Relaxed structures from a DFT study of these cases:
- a 2-atom Fe cluster on bare MgO(100)
- a single Fe adatom on bare MgO(100)
- a 3-atom Fe cluster on bare MgO(100)
- a 4-atom Fe cluster on bare MgO(100)
- a 5-atom Fe cluster on bare MgO(100)
- a 6-atom Fe cluster on bare MgO(100)

They can include metastable forms and reference structures, such as a clean host or a free molecule. Learned potentials proposed many of the starting structures, and made any amorphous part.

A slab (Fe6Mg48O48, net moment 20 μB), relaxed in r2SCAN+rVV10 with the first 32 atoms held:
102
Lattice="11.8655 0 0 0 11.8655 0 0 0 22.7" pbc="T T F"
O 1.465 1.476 2
O 4.431 1.476 2
O 7.398 1.476 2
O 10.364 1.476 2
Mg 2.948 2.96 2.04
Mg 5.915 2.96 2.04
Mg 8.881 2.96 2.04
Mg 11.847 2.96 2.04
O 1.465 4.443 2
O 4.431 4.443 2
O 7.398 4.443 2
O 10.364 4.443 2
Mg 2.948 5.926 2.04
Mg 5.915 5.926 2.04
Mg 8.881 5.926 2.04
Mg 11.847 5.926 2.04
O 1.465 7.409 2
O 4.431 7.409 2
O 7.398 7.409 2
O 10.364 7.409 2
Mg 2.948 8.892 2.04
Mg 5.915 8.892 2.04
Mg 8.881 8.892 2.04
Mg 11.847 8.892 2.04
O 1.465 10.376 2
O 4.431 10.376 2
O 7.398 10.376 2
O 10.364 10.376 2
Mg 2.948 11.859 2.04
Mg 5.915 11.859 2.04
Mg 8.881 11.859 2.04
Mg 11.847 11.859 2.04
O 8.876 0.002 4.106
Mg 1.468 1.468 4.125
Mg 4.442 1.472 4.111
Mg 7.397 1.473 4.112
Mg 10.361 1.475 4.123
O 2.946 2.959 4.123
O 5.919 2.955 4.11
O 8.891 2.967 4.128
Mg 1.468 4.444 4.127
Mg 4.439 4.44 4.116
Mg 7.399 4.445 4.118
Mg 10.36 4.443 4.115
O 2.94 5.918 4.136
O 5.916 5.923 4.109
O 8.883 5.913 4.12
O 11.848 5.913 4.148
Mg 1.467 7.417 4.12
Mg 4.439 7.404 4.114
Mg 7.394 7.413 4.113
Mg 10.346 7.422 4.103
O 2.943 8.899 4.131
O 5.912 8.894 4.107
O 8.867 8.9 4.097
O 11.858 8.901 4.134
Mg 1.461 10.37 4.116
Mg 4.438 10.376 4.114
Mg 7.397 10.377 4.11
Mg 10.358 10.379 4.116
O 2.944 11.848 4.127
O 5.915 11.86 4.109
O 11.858 11.854 4.131
O 11.849 2.974 4.152
O 10.305 7.431 6.128
Mg 2.989 0.015 6.212
Mg 11.807 0.007 6.232
O 1.487 1.455 6.22
O 4.451 1.471 6.223
O 7.392 1.47 6.222
O 10.351 1.474 6.215
Mg 3.001 2.919 6.197
Mg 8.84 2.926 6.209
Mg 5.925 2.959 6.198
O 4.454 4.421 6.212
O 7.399 4.442 6.222
Mg 3.029 5.91 6.249
Mg 5.923 5.922 6.202
Mg 8.829 5.976 6.229
Mg 11.778 6.031 6.224
O 1.484 7.424 6.193
O 4.46 7.401 6.201
O 7.38 7.419 6.217
Mg 3.038 8.874 6.217
Mg 5.928 8.895 6.199
Mg 8.859 8.904 6.199
O 4.447 10.382 6.21
O 7.392 10.379 6.22
O 10.333 10.399 6.187
Mg 5.925 11.853 6.197
Mg 8.87 11.852 6.197
Mg 0.01 2.871 6.255
O 1.507 4.398 6.31
O 10.335 4.444 6.323
Mg 11.734 8.899 6.277
O 1.471 10.397 6.348
Fe 1.484 7.331 8.24
Fe 10.71 4.437 8.286
Fe 1.185 4.821 8.257
Fe 1.53 9.936 8.31
Fe 11.606 6.313 9.32
Fe 11.767 8.765 9.258

A slab (Fe6Mg48O48, net moment 20 μB), relaxed in r2SCAN+rVV10 with the first 32 atoms held:
102
Lattice="11.8655 0 0 0 11.8655 0 0 0 22.7" pbc="T T F"
O 1.465 1.476 2
O 4.431 1.476 2
O 7.398 1.476 2
O 10.364 1.476 2
Mg 2.948 2.96 2.04
Mg 5.915 2.96 2.04
Mg 8.881 2.96 2.04
Mg 11.847 2.96 2.04
O 1.465 4.443 2
O 4.431 4.443 2
O 7.398 4.443 2
O 10.364 4.443 2
Mg 2.948 5.926 2.04
Mg 5.915 5.926 2.04
Mg 8.881 5.926 2.04
Mg 11.847 5.926 2.04
O 1.465 7.409 2
O 4.431 7.409 2
O 7.398 7.409 2
O 10.364 7.409 2
Mg 2.948 8.892 2.04
Mg 5.915 8.892 2.04
Mg 8.881 8.892 2.04
Mg 11.847 8.892 2.04
O 1.465 10.376 2
O 4.431 10.376 2
O 7.398 10.376 2
O 10.364 10.376 2
Mg 2.948 11.859 2.04
Mg 5.915 11.859 2.04
Mg 8.881 11.859 2.04
Mg 11.847 11.859 2.04
O 8.876 0.003 4.108
Mg 1.467 1.467 4.13
Mg 4.441 1.471 4.113
Mg 7.397 1.474 4.113
Mg 10.361 1.476 4.126
O 2.946 2.958 4.126
O 5.919 2.955 4.112
O 8.89 2.967 4.13
Mg 1.469 4.442 4.127
Mg 4.44 4.44 4.119
Mg 7.401 4.446 4.122
Mg 10.36 4.444 4.12
O 2.941 5.917 4.139
O 5.917 5.923 4.111
O 8.883 5.915 4.122
Mg 1.469 7.415 4.122
Mg 4.439 7.405 4.118
Mg 7.395 7.412 4.115
Mg 10.345 7.423 4.104
O 2.942 8.898 4.136
O 5.912 8.893 4.11
O 8.867 8.902 4.098
O 11.858 8.902 4.132
Mg 1.461 10.371 4.119
Mg 4.437 10.375 4.117
Mg 7.396 10.377 4.111
Mg 10.356 10.38 4.116
O 2.943 11.848 4.131
O 5.914 11.86 4.111
O 11.857 11.854 4.133
O 11.85 2.973 4.154
O 11.85 5.914 4.152
O 10.307 7.437 6.134
Mg 2.988 0.013 6.224
Mg 11.803 0.007 6.243
O 1.484 1.452 6.227
O 4.451 1.469 6.229
O 7.392 1.471 6.228
O 10.35 1.476 6.223
Mg 3.004 2.913 6.203
Mg 8.84 2.928 6.217
Mg 5.926 2.958 6.204
O 4.455 4.42 6.217
O 7.4 4.443 6.228
Mg 5.927 5.922 6.207
Mg 8.83 5.979 6.243
Mg 11.768 6.031 6.228
O 1.483 7.422 6.197
O 4.462 7.402 6.206
O 7.382 7.421 6.223
Mg 3.037 8.875 6.227
Mg 5.928 8.894 6.204
Mg 8.859 8.907 6.201
O 4.445 10.381 6.215
O 7.391 10.379 6.225
O 10.332 10.4 6.19
Mg 5.925 11.853 6.202
Mg 8.867 11.854 6.202
Mg 0.003 2.872 6.263
O 1.511 4.389 6.317
O 10.34 4.446 6.321
Mg 3.038 5.91 6.258
Mg 11.741 8.905 6.263
O 1.464 10.39 6.358
Fe 1.209 4.815 8.232
Fe 1.457 7.335 8.23
Fe 10.665 4.473 8.31
Fe 1.497 9.943 8.328
Fe 11.667 8.747 9.188
Fe 11.706 6.245 9.387

A slab (Fe6Mg48O48, net moment 18 μB), relaxed in r2SCAN+rVV10 with the first 32 atoms held:
102
Lattice="11.8655 0 0 0 11.8655 0 0 0 22.7" pbc="T T F"
O 1.465 1.476 2
O 4.431 1.476 2
O 7.398 1.476 2
O 10.364 1.476 2
Mg 2.948 2.96 2.04
Mg 5.915 2.96 2.04
Mg 8.881 2.96 2.04
Mg 11.847 2.96 2.04
O 1.465 4.443 2
O 4.431 4.443 2
O 7.398 4.443 2
O 10.364 4.443 2
Mg 2.948 5.926 2.04
Mg 5.915 5.926 2.04
Mg 8.881 5.926 2.04
Mg 11.847 5.926 2.04
O 1.465 7.409 2
O 4.431 7.409 2
O 7.398 7.409 2
O 10.364 7.409 2
Mg 2.948 8.892 2.04
Mg 5.915 8.892 2.04
Mg 8.881 8.892 2.04
Mg 11.847 8.892 2.04
O 1.465 10.376 2
O 4.431 10.376 2
O 7.398 10.376 2
O 10.364 10.376 2
Mg 2.948 11.859 2.04
Mg 5.915 11.859 2.04
Mg 8.881 11.859 2.04
Mg 11.847 11.859 2.04
Mg 1.461 1.477 4.122
Mg 4.425 1.481 4.118
Mg 7.413 1.491 4.113
Mg 10.37 1.482 4.114
O 2.953 2.953 4.127
O 5.907 2.954 4.126
O 8.89 2.969 4.105
O 11.849 2.963 4.112
Mg 1.46 4.447 4.113
Mg 4.432 4.445 4.121
Mg 7.403 4.449 4.114
Mg 10.367 4.446 4.114
O 2.942 5.92 4.111
O 5.916 5.925 4.112
O 8.884 5.928 4.112
O 11.845 5.924 4.112
Mg 1.46 7.404 4.116
Mg 4.424 7.404 4.12
Mg 7.399 7.405 4.123
Mg 10.368 7.404 4.113
O 2.947 8.891 4.122
O 8.874 8.897 4.127
O 11.841 8.886 4.111
Mg 1.459 10.368 4.12
Mg 4.425 10.369 4.132
Mg 7.403 10.37 4.119
Mg 10.366 10.376 4.121
O 8.875 11.851 4.127
O 11.846 11.86 4.112
O 5.919 8.905 4.151
O 2.961 11.863 4.151
O 5.911 11.855 4.168
Mg 8.942 0.041 6.228
Mg 6.006 0.085 6.236
O 1.45 1.488 6.216
O 7.437 1.516 6.167
O 10.379 1.488 6.225
Mg 2.908 3.008 6.206
Mg 5.963 3.02 6.228
Mg 8.896 2.974 6.198
Mg 11.843 2.963 6.202
O 1.457 4.449 6.228
O 4.431 4.445 6.224
O 10.366 4.445 6.23
O 7.409 4.458 6.225
Mg 2.945 5.921 6.204
Mg 5.912 5.915 6.206
Mg 8.884 5.921 6.202
Mg 11.845 5.923 6.203
O 1.449 7.394 6.226
O 4.412 7.376 6.205
O 7.41 7.394 6.216
O 10.37 7.401 6.229
Mg 2.892 8.837 6.232
Mg 8.929 8.852 6.206
Mg 11.842 8.889 6.204
O 4.384 10.328 6.233
O 1.432 10.356 6.204
O 10.366 10.376 6.224
Mg 11.836 11.856 6.206
O 4.425 1.539 6.326
Mg 5.891 8.773 6.268
O 7.46 10.37 6.326
Mg 2.829 11.835 6.266
Fe 4.639 10.586 8.126
Fe 7.039 10.38 8.25
Fe 4.434 1.119 8.252
Fe 6.165 0.244 9.566
Fe 5.602 9.801 10.017
Fe 3.856 11.539 10.017

A slab (Fe6Mg48O48, net moment 18 μB), relaxed in PBEsol with the first 32 atoms held:
102
Lattice="11.8655 0 0 0 11.8655 0 0 0 22.7" pbc="T T F"
O 1.465 1.476 2
O 4.431 1.476 2
O 7.398 1.476 2
O 10.364 1.476 2
Mg 2.948 2.96 2.04
Mg 5.915 2.96 2.04
Mg 8.881 2.96 2.04
Mg 11.847 2.96 2.04
O 1.465 4.443 2
O 4.431 4.443 2
O 7.398 4.443 2
O 10.364 4.443 2
Mg 2.948 5.926 2.04
Mg 5.915 5.926 2.04
Mg 8.881 5.926 2.04
Mg 11.847 5.926 2.04
O 1.465 7.409 2
O 4.431 7.409 2
O 7.398 7.409 2
O 10.364 7.409 2
Mg 2.948 8.892 2.04
Mg 5.915 8.892 2.04
Mg 8.881 8.892 2.04
Mg 11.847 8.892 2.04
O 1.465 10.376 2
O 4.431 10.376 2
O 7.398 10.376 2
O 10.364 10.376 2
Mg 2.948 11.859 2.04
Mg 5.915 11.859 2.04
Mg 8.881 11.859 2.04
Mg 11.847 11.859 2.04
O 8.878 0.003 4.122
Mg 1.467 1.47 4.148
Mg 4.439 1.472 4.129
Mg 7.397 1.473 4.125
Mg 10.364 1.475 4.143
O 2.945 2.96 4.143
O 5.919 2.955 4.126
O 8.89 2.963 4.141
Mg 1.469 4.444 4.138
Mg 4.44 4.44 4.132
Mg 7.402 4.446 4.136
Mg 10.358 4.44 4.126
O 2.942 5.919 4.146
O 5.918 5.921 4.122
O 8.883 5.91 4.135
Mg 1.467 7.42 4.131
Mg 4.441 7.406 4.129
Mg 7.397 7.41 4.131
Mg 10.342 7.425 4.112
O 5.912 8.893 4.121
O 8.865 8.904 4.108
Mg 1.461 10.368 4.133
Mg 4.436 10.374 4.133
Mg 7.396 10.376 4.124
Mg 10.358 10.378 4.135
O 2.941 11.848 4.148
O 5.914 11.861 4.123
O 11.851 2.973 4.169
O 11.847 5.911 4.156
O 2.942 8.9 4.152
O 11.859 8.905 4.151
O 11.86 11.854 4.153
O 10.294 7.435 6.134
Mg 2.992 0.014 6.249
Mg 3 2.925 6.24
Mg 8.839 2.925 6.234
Mg 5.925 2.959 6.226
O 4.456 4.425 6.249
Mg 5.93 5.921 6.227
Mg 11.771 6.041 6.225
O 1.481 7.409 6.211
O 4.468 7.396 6.229
Mg 5.93 8.893 6.226
Mg 8.855 8.904 6.228
O 4.451 10.383 6.245
O 10.33 10.403 6.223
Mg 5.926 11.853 6.224
Mg 8.867 11.853 6.223
Mg 11.807 0.006 6.272
O 1.484 1.461 6.265
O 4.451 1.472 6.263
O 7.392 1.47 6.258
O 10.35 1.474 6.265
Mg 0.002 2.888 6.298
O 7.399 4.439 6.259
O 10.327 4.412 6.343
Mg 3.034 5.917 6.265
Mg 8.838 5.972 6.284
O 7.381 7.418 6.253
Mg 3.046 8.865 6.267
Mg 11.716 8.895 6.334
O 7.392 10.379 6.252
O 1.52 4.42 6.354
O 1.478 10.409 6.414
Fe 10.788 4.594 8.244
Fe 1.45 7.38 8.232
Fe 1.147 4.884 8.256
Fe 1.513 9.806 8.277
Fe 11.363 6.556 9.092
Fe 11.801 8.833 9.306

A slab (Fe6Mg48O48, net moment 20 μB), relaxed in rev-vdW-DF2 with the first 32 atoms held:
102
Lattice="11.8655 0 0 0 11.8655 0 0 0 22.7" pbc="T T F"
O 1.465 1.476 2
O 4.431 1.476 2
O 7.398 1.476 2
O 10.364 1.476 2
Mg 2.948 2.96 2.04
Mg 5.915 2.96 2.04
Mg 8.881 2.96 2.04
Mg 11.847 2.96 2.04
O 1.465 4.443 2
O 4.431 4.443 2
O 7.398 4.443 2
O 10.364 4.443 2
Mg 2.948 5.926 2.04
Mg 5.915 5.926 2.04
Mg 8.881 5.926 2.04
Mg 11.847 5.926 2.04
O 1.465 7.409 2
O 4.431 7.409 2
O 7.398 7.409 2
O 10.364 7.409 2
Mg 2.948 8.892 2.04
Mg 5.915 8.892 2.04
Mg 8.881 8.892 2.04
Mg 11.847 8.892 2.04
O 1.465 10.376 2
O 4.431 10.376 2
O 7.398 10.376 2
O 10.364 10.376 2
Mg 2.948 11.859 2.04
Mg 5.915 11.859 2.04
Mg 8.881 11.859 2.04
Mg 11.847 11.859 2.04
O 8.878 0 4.139
Mg 4.439 1.473 4.145
Mg 7.397 1.473 4.144
O 5.918 2.957 4.143
Mg 4.438 4.44 4.15
Mg 10.36 4.442 4.14
O 5.916 5.922 4.14
Mg 1.466 7.42 4.148
Mg 4.438 7.407 4.146
Mg 7.395 7.412 4.145
Mg 10.349 7.422 4.138
O 5.913 8.893 4.139
O 8.869 8.899 4.13
Mg 1.461 10.369 4.146
Mg 4.437 10.376 4.147
Mg 7.397 10.377 4.141
O 5.915 11.861 4.141
Mg 1.467 1.468 4.161
Mg 10.363 1.473 4.158
O 2.943 2.963 4.16
O 8.891 2.966 4.16
O 11.85 2.975 4.186
Mg 1.466 4.443 4.151
Mg 7.399 4.444 4.151
O 2.939 5.918 4.166
O 8.884 5.913 4.151
O 11.849 5.912 4.176
O 2.944 8.898 4.162
O 11.857 8.9 4.163
Mg 10.36 10.377 4.152
O 2.943 11.85 4.16
O 11.858 11.854 4.164
O 1.482 7.425 6.247
O 10.309 7.423 6.192
Mg 2.987 0.014 6.28
Mg 11.812 0.003 6.304
O 1.485 1.457 6.283
O 4.449 1.474 6.289
O 7.392 1.47 6.287
O 10.352 1.473 6.278
Mg 0.007 2.877 6.325
Mg 2.993 2.926 6.274
Mg 8.844 2.927 6.278
Mg 5.923 2.958 6.265
O 4.448 4.427 6.28
O 7.4 4.442 6.286
Mg 3.017 5.917 6.298
Mg 5.923 5.923 6.266
Mg 8.833 5.97 6.291
Mg 11.79 6.018 6.275
O 4.458 7.399 6.263
O 7.382 7.418 6.282
Mg 3.031 8.878 6.286
Mg 5.927 8.895 6.264
Mg 8.861 8.903 6.263
O 4.447 10.383 6.27
O 7.393 10.378 6.284
O 10.339 10.393 6.259
Mg 5.925 11.854 6.263
Mg 8.871 11.852 6.263
O 1.496 4.423 6.399
O 10.338 4.441 6.391
Mg 11.745 8.895 6.355
O 1.473 10.39 6.408
Fe 1.468 7.391 8.325
Fe 10.747 4.433 8.369
Fe 1.134 4.858 8.393
Fe 1.544 9.928 8.39
Fe 11.454 6.508 9.26
Fe 11.849 8.844 9.447

A slab (Fe6Mg48O48, net moment 18 μB), relaxed in PBEsol with the first 32 atoms held:
102
Lattice="11.8655 0 0 0 11.8655 0 0 0 22.7" pbc="T T F"
O 1.465 1.476 2
O 4.431 1.476 2
O 7.398 1.476 2
O 10.364 1.476 2
Mg 2.948 2.96 2.04
Mg 5.915 2.96 2.04
Mg 8.881 2.96 2.04
Mg 11.847 2.96 2.04
O 1.465 4.443 2
O 4.431 4.443 2
O 7.398 4.443 2
O 10.364 4.443 2
Mg 2.948 5.926 2.04
Mg 5.915 5.926 2.04
Mg 8.881 5.926 2.04
Mg 11.847 5.926 2.04
O 1.465 7.409 2
O 4.431 7.409 2
O 7.398 7.409 2
O 10.364 7.409 2
Mg 2.948 8.892 2.04
Mg 5.915 8.892 2.04
Mg 8.881 8.892 2.04
Mg 11.847 8.892 2.04
O 1.465 10.376 2
O 4.431 10.376 2
O 7.398 10.376 2
O 10.364 10.376 2
Mg 2.948 11.859 2.04
Mg 5.915 11.859 2.04
Mg 8.881 11.859 2.04
Mg 11.847 11.859 2.04
Mg 1.462 1.477 4.137
Mg 4.425 1.481 4.132
Mg 7.413 1.491 4.127
Mg 10.368 1.48 4.129
O 2.951 2.955 4.138
O 5.907 2.955 4.14
O 8.891 2.969 4.117
O 11.849 2.963 4.125
Mg 1.46 4.445 4.127
Mg 4.432 4.443 4.136
Mg 7.402 4.447 4.129
Mg 10.367 4.445 4.127
O 2.943 5.921 4.125
O 5.915 5.926 4.126
O 8.884 5.928 4.125
O 11.846 5.925 4.125
Mg 1.459 7.403 4.128
Mg 4.427 7.404 4.135
Mg 7.398 7.407 4.137
Mg 10.366 7.404 4.127
O 2.948 8.892 4.138
O 8.876 8.896 4.138
O 11.842 8.887 4.125
Mg 1.46 10.371 4.135
Mg 4.428 10.372 4.147
Mg 7.402 10.37 4.133
Mg 10.364 10.376 4.136
O 8.876 11.851 4.14
O 11.847 11.859 4.127
O 5.916 8.905 4.164
O 2.961 11.86 4.165
O 5.911 11.855 4.185
O 1.446 1.488 6.246
O 7.444 1.522 6.194
Mg 2.909 3.003 6.232
Mg 8.897 2.976 6.221
Mg 11.842 2.963 6.226
Mg 2.944 5.918 6.227
Mg 5.912 5.915 6.229
Mg 8.885 5.921 6.226
Mg 11.844 5.922 6.226
O 4.411 7.379 6.243
O 7.41 7.39 6.246
Mg 2.891 8.836 6.242
Mg 8.924 8.853 6.233
Mg 11.84 8.888 6.226
O 1.434 10.355 6.243
Mg 11.836 11.857 6.229
Mg 8.935 0.036 6.26
Mg 6.014 0.093 6.271
O 4.417 1.542 6.333
O 10.379 1.488 6.256
Mg 5.958 3.014 6.26
O 1.456 4.449 6.258
O 4.43 4.446 6.257
O 10.367 4.445 6.259
O 7.409 4.458 6.256
O 1.449 7.393 6.257
O 10.371 7.4 6.258
Mg 5.899 8.783 6.301
O 4.378 10.322 6.284
O 7.463 10.361 6.333
O 10.367 10.374 6.257
Mg 2.839 11.843 6.301
Fe 4.675 10.62 8.152
Fe 4.429 1.089 8.262
Fe 7.009 10.375 8.261
Fe 6.328 0.408 9.373
Fe 5.755 10.08 10.146
Fe 4.132 11.691 10.142

A slab (Fe6Mg48O48, net moment 18 μB), relaxed in rev-vdW-DF2 with the first 32 atoms held:
102
Lattice="11.8655 0 0 0 11.8655 0 0 0 22.7" pbc="T T F"
O 1.465 1.476 2
O 4.431 1.476 2
O 7.398 1.476 2
O 10.364 1.476 2
Mg 2.948 2.96 2.04
Mg 5.915 2.96 2.04
Mg 8.881 2.96 2.04
Mg 11.847 2.96 2.04
O 1.465 4.443 2
O 4.431 4.443 2
O 7.398 4.443 2
O 10.364 4.443 2
Mg 2.948 5.926 2.04
Mg 5.915 5.926 2.04
Mg 8.881 5.926 2.04
Mg 11.847 5.926 2.04
O 1.465 7.409 2
O 4.431 7.409 2
O 7.398 7.409 2
O 10.364 7.409 2
Mg 2.948 8.892 2.04
Mg 5.915 8.892 2.04
Mg 8.881 8.892 2.04
Mg 11.847 8.892 2.04
O 1.465 10.376 2
O 4.431 10.376 2
O 7.398 10.376 2
O 10.364 10.376 2
Mg 2.948 11.859 2.04
Mg 5.915 11.859 2.04
Mg 8.881 11.859 2.04
Mg 11.847 11.859 2.04
Mg 4.426 1.481 4.146
Mg 7.411 1.49 4.145
Mg 10.368 1.48 4.145
O 8.889 2.968 4.135
O 11.849 2.963 4.143
Mg 1.46 4.445 4.144
Mg 7.402 4.447 4.146
Mg 10.366 4.445 4.144
O 2.944 5.921 4.142
O 5.915 5.925 4.144
O 8.884 5.928 4.143
O 11.846 5.925 4.143
Mg 1.459 7.403 4.144
Mg 10.366 7.405 4.144
O 11.843 8.888 4.142
Mg 7.402 10.37 4.147
O 11.847 11.859 4.144
Mg 1.462 1.477 4.153
O 2.952 2.954 4.156
O 5.907 2.954 4.155
Mg 4.432 4.444 4.152
Mg 4.428 7.404 4.152
Mg 7.399 7.406 4.154
O 2.949 8.893 4.153
O 5.917 8.905 4.179
O 8.876 8.896 4.156
Mg 1.46 10.372 4.152
Mg 4.427 10.371 4.16
Mg 10.365 10.376 4.152
O 2.961 11.861 4.18
O 5.91 11.854 4.197
O 8.876 11.851 4.155
O 7.434 1.512 6.226
Mg 8.93 0.034 6.291
Mg 5.996 0.075 6.293
O 1.45 1.489 6.275
O 10.377 1.487 6.286
Mg 2.912 3 6.267
Mg 5.956 3.009 6.291
Mg 8.894 2.973 6.26
Mg 11.842 2.963 6.264
O 1.457 4.449 6.289
O 4.431 4.444 6.286
O 10.366 4.445 6.289
O 7.408 4.455 6.286
Mg 2.945 5.92 6.265
Mg 5.913 5.916 6.267
Mg 8.885 5.921 6.264
Mg 11.845 5.923 6.263
O 1.451 7.395 6.285
O 4.414 7.384 6.271
O 7.41 7.394 6.275
O 10.37 7.401 6.289
Mg 2.896 8.84 6.274
Mg 5.904 8.793 6.33
Mg 8.922 8.856 6.268
Mg 11.841 8.889 6.265
O 4.388 10.332 6.314
O 1.44 10.358 6.27
O 10.365 10.375 6.286
Mg 2.849 11.848 6.33
Mg 11.838 11.857 6.267
O 4.422 1.53 6.372
O 7.451 10.366 6.37
Fe 4.651 10.595 8.229
Fe 4.447 1.09 8.347
Fe 7.012 10.392 8.345
Fe 6.303 0.381 9.559
Fe 5.722 10.005 10.219
Fe 4.063 11.659 10.219
